DFT results

VMoCoAgZnSi [P4/nmm]
functional: DFT (r2SCAN)
remark: the magnetic order is undecided
net magnetic moment μ: 0.31 μB/atom

Al7O2F17 [C2/c]
functional: DFT (r2SCAN)
net magnetic moment μ: 0.00 μB/atom

FeIn2Si [P4_2/mnm]
functional: DFT (r2SCAN)
remark: the magnetic order is undecided
net magnetic moment μ: 0.56 μB/atom

Ni4Pd4CuCd [P4/mmm]
functional: DFT (r2SCAN)
remark: the magnetic order is undecided
net magnetic moment μ: 0.37 μB/atom

Se4O4 [I4]
functional: r²SCAN+rVV10
net magnetic moment μ: 0.00 μB/atom

Ag2SbXeF11 [C2/c]
functional: r²SCAN+rVV10
net magnetic moment μ: 0.00 μB/atom

ordered In0.5Ga1.5O3 [Pbca]
functional: DFT (r2SCAN)
net magnetic moment μ: 0.00 μB/atom

TeO [P42/mnm]
functional: r²SCAN+rVV10
net magnetic moment μ: 0.00 μB/atom

Ta3O4N [P-1]
functional: DFT (r2SCAN)
net magnetic moment μ: 0.00 μB/atom

La2WO5(O2) [P2_12_12_1]
functional: r²SCAN+rVV10
net magnetic moment μ: 0.00 μB/atom

LiMn5Te6 [P-31m]
functional: DFT (r2SCAN)
net magnetic moment μ: 0.37 μB/atom

Mn4Si3 [P2_1/c]
functional: DFT (r2SCAN)
net magnetic moment μ: 1.43 μB/atom

Ti2AuGa [I-4m2]
functional: DFT (r2SCAN)
remark: the magnetic order is undecided
net magnetic moment μ: 0.53 μB/atom

SrHf2O5 [Cmmm]
functional: DFT (r2SCAN)
net magnetic moment μ: 0.00 μB/atom

Ba2ZnSb2 [Ibam]
functional: r²SCANh
net magnetic moment μ: 0.00 μB/atom

LiLuPtSn [F-43m]
functional: r²SCAN+rVV10
net magnetic moment μ: 0.00 μB/atom

In2RuO5 [P-3m1]
functional: DFT (r2SCAN)
remark: the magnetic order is undecided
net magnetic moment μ: 0.00 μB/atom

zinc-blende BeS
functional: DFT (r2SCAN)
net magnetic moment μ: 0.00 μB/atom

Cs3AgTe [P4/nmm]
functional: DFT (r2SCAN)
net magnetic moment μ: 0.00 μB/atom

KNaTiF6 [P6_3mc]
functional: DFT (r2SCAN)
net magnetic moment μ: 0.00 μB/atom

MnB3 [C2/m]
functional: DFT (r2SCAN)
net magnetic moment μ: 0.00 μB/atom

Ba3CS [P4/nmm]
functional: DFT (r2SCAN)
remark: the magnetic order is undecided
net magnetic moment μ: 0.01 μB/atom

RbK2P [Fm-3m]
functional: LAK
net magnetic moment μ: 0.00 μB/atom

Pd2S [P4_12_12]
functional: r²SCAN+rVV10
net magnetic moment μ: 0.00 μB/atom

Bi3OS2I3 [P31m]
functional: r²SCAN+rVV10
net magnetic moment μ: 0.00 μB/atom

Mn3MoN4 [Pmn2_1]
functional: DFT (r2SCAN)
net magnetic moment μ: 0.00 μB/atom

SrZr2VN5 [P21]
functional: DFT (r2SCAN)
net magnetic moment μ: 0.00 μB/atom

BaCuSeS [Cmce]
functional: DFT (r2SCAN)
net magnetic moment μ: 0.00 μB/atom

Ba2V3(PF6)F18 [P1]
functional: hybrid DFT (HSE06)
net magnetic moment μ: 0.00 μB/atom

Ac2MgIn [Fm-3m]
functional: DFT (r2SCAN)
net magnetic moment μ: 0.00 μB/atom

Be2(BO3)(NO3) [C2]
functional: r²SCAN+rVV10
net magnetic moment μ: 0.00 μB/atom

MnFe3Al [P2_1/c]
functional: DFT (r2SCAN)
net magnetic moment μ: 2.17 μB/atom